Simulation summary

At the DFT (PBEsol) level, a neutral vacant Cl site (site 3 of 3) in CuFeCl3Br [P1] (24 atoms per supercell) shows an average displacement of first-nearest-neighbor atoms away from the defect site of 1.147 Å and a maximum displacement of a host atom from its unrelaxed position of 1.508 Å.

At the DFT (r2SCAN) level, a neutral vacant Al site (next to 2 Al, 2 Cu, 4 Pt and 2 Ti) in TiPt2CuAl2 [P2/m] (36 atoms per supercell) shows an average displacement of first-nearest-neighbor atoms away from the defect site of -0.040 Å and a maximum displacement of a host atom from its unrelaxed position of 0.247 Å.

According to DFT (PBEsol), a neutral Cr vacancy in 4H-BaCrO3 [P63/mmc] (40-atom cell) (remark: not the ground state) has an average displacement of first-nearest-neighbor atoms away from the defect site of 0.176 Å and a maximum displacement of a host atom from its unrelaxed position of 0.463 Å.

At the DFT (r2SCAN) level, a neutral vacant Cu site (site 1 of 2) in PtCu6Zn [P4/mmm] (32 atoms per supercell) shows an average displacement of first-nearest-neighbor atoms away from the defect site of -0.025 Å and a maximum displacement of a host atom from its unrelaxed position of 0.061 Å.